DFT results

clean (110) surface of InP, surface P atom (bonded to 3 In, and to Si of the adsorbate; 0.3 Å below the adsorbate-free surface's top heavy atom) beside the adsorbed product of the step SiMe3(NMe2) → SiMe3* + NMe2*, θ = 0.68 nm⁻² by r2SCAN+rVV10 (remark: the product may have lower forms) -> shortest bond length P-In 2.53 Å, longest bond length P-In 2.64 Å, bond length P-Si (to the adsorbate) 2.27 Å